DFT results

According to DFT-PBEsol, orthorhombic Si4 Ta1 Ti2 Zr1 [Cmmm] (-0.5% [100] uniaxial strain) has a calculated band gap of 0.00 eV.
According to DFT (LDA), tetragonal Ge2 Sn1 V1 [P-4m2] has a magnetic moment of 0.20 μB/atom.
At the PW91+U level, tetragonal Al1 Cu1 Se4 Si1 [I-4] shows an electron effective mass of 0.20 m_e.
According to TPSS, orthorhombic Hf2 Mo1 Si4 Zr1 [Pmmm] (remark: doubtful: it includes the strain energy of another functional's geometry) has a formation energy of -0.40 eV/atom.
According to PET-OMAD-S (machine-learned potential), monoclinic Hf2 Mo1 N4 W1 [C2/m] (under 4.5 GPa pressure) has a volume of 10.6 Å³/atom.
At the DFT-PBE level, Tl2CdTiTe4 [I-42m] shows a density of 6.674 g/cm³, a mean distance to the nearest neighbour of 2.883 Å, a lattice constant a of 8.791 Å, a lattice constant c of 6.950 Å and a mean distance from the Ti site to its 4 nearest neighbours of 2.645 Å.
According to DFT-r2SCAN, tetragonal O6 Ru1 Sr2 Ti1 [P4/mmm] has a density of states within about 0.2 eV of the Fermi level of 0.381 states/eV per atom.
At the SevenNet-0 (machine-learned potential) level, trigonal Al2 In1 O6 Sc1 [P-3m1] (-1% [11-20] uniaxial strain) shows an energy relative to the unstrained cell of 0.653 meV/atom and a uniaxial stress, positive in tension of -1.919 GPa.
At the MS2 level, monoclinic B4 Co2 Fe1 Ni1 [Pm] (+2% biaxial strain parallel to (010), zero out-of-plane strain) (remark: doubtful) shows a density of states within about 0.2 eV of the Fermi level of 0.260 states/eV per atom.
At the PET-OMAD-S (machine-learned potential) level, rhombohedral Ge1 Si7 [R3] ((0001) biaxial strain, ε = -1%) shows an energy relative to the unstrained cell of 1.328 meV/atom and a mean in-plane stress, positive in tension of -1.159 GPa.
At the PET-MAD-S 1.6 (machine-learned potential) level, Y2F3Cl3 [P-6m2] (remark: without LO-TO splitting) shows a highest zone-center phonon of 395 cm-1.
According to DFT-PBE, orthorhombic Ge1 Pb1 S1 Se1 [Pmn2_1] (remark: doubtful) has a hole mass (harmonic mean over directions) of 0.501 m_e.
At the PET-MAD-S 1.6 (machine-learned potential) level, trigonal Al3 As8 Ga5 [P3m1] (P3m1 ordering, 25% unlike pairs) shows a formation energy of -0.50 eV/atom.
At the DFT (LDA) level, monoclinic Si4 Ta1 Ti1 [P2_1/m] ((001) biaxial strain, ε = +0.5%) shows a longest distance from Ta to its first shell of neighbours of 2.816 Å and a strain normal to the (001) plane of -0.359 %.
According to PET-OMat-S+D3(BJ) (machine-learned potential), trigonal C2 Si1 Ti1 [P3m1] has an elastic constant C44 of 28.13 GPa, a Poisson's ratio (Hill average) of 0.338, a longitudinal speed of sound in a polycrystal of 8.698 km/s, a transverse speed of sound in a polycrystal of 4.304 km/s and an elastic Debye temperature of 636.0 K.
According to DFT-r2SCAN, ZrTiN2 [P4/mmm] has a density of states within about 0.2 eV of the Fermi level of 0.420 states/eV per atom and an energy relative to the P3m1 structure of 26.58 meV/atom.